[rev-vdW-DF2] the reaction Ru(CH3)Cp(CO)2* → Ru(cyclo[CCHCHCHCH])(CH3)(CO)2* + H* on Ru(0001) (remark: it probably has a faster way to split): C-H distance in the transition state (breaking bond) = 1.46 Å, magnitude of the transition state's imaginary frequency (rigid slab) = 773 cm-1, net Bader charge on the adsorbate in the transition state = -1.04 e, zero-point correction to the forward barrier = -0.17 eV